DFT results

When O on N's site next to a vacancy of Si in Si2N2O in Cmc21 (charge -3, atom: Si with 3 O at 1.60 to 1.67 Å and 1 N at 1.73 Å, part of the defect) is calculated with PBEsol ΔSCF on r2SCAN geometries (remark: such values missed their lab check; the frozen core may make Si's shifts 10 to 20% too large), the Si 2p core-level shift (CLS) referenced to the ideal bulk crystal is -1.22 eV.